Computed values

| Compound | Symmetry | Theory | Result |
|---|---|---|---|
| LaPdAgZn | R3m | r2SCAN meta-GGA | La 5d contribution to N(EF) in states per eV per La atom 0.93; La 4f contribution to N(EF) in states per eV per La atom 0.11; Pd 4d contribution to N(EF) in states per eV per Pd atom 0.15; Ag 4d contribution to N(EF) in states per eV per Ag atom 0.040; Zn 3d contribution to N(EF) in states per eV per Zn atom 0.008 |
| BiAl2Au2 | No. 139 | r2SCAN meta-GGA | Au 5d contribution to N(EF) in states per eV per Au atom 0.080; Al 3p contribution to N(EF) in states per eV per Al atom 0.25; Bi 6s contribution to N(EF) in states per eV per Bi atom 0.022; Bi 6p contribution to N(EF) in states per eV per Bi atom 0.40 |